{"compound": "CuAuO", "space_group": "Cmme", "system": "point defect Co_Cu, site fraction 1/8", "method": "DFT (PBEsol)", "lattice constant a [Å]": 6.026, "lattice constant c [Å]": 4.169, "mean distance from the doped site to its 2 nearest neighbours [Å]": 1.812, "change in volume per atom [%]": -0.824}
{"compound": "WMoTe4", "system": "sheet", "method": "rev-vdW-DF2", "electron affinity [eV]": 3.82}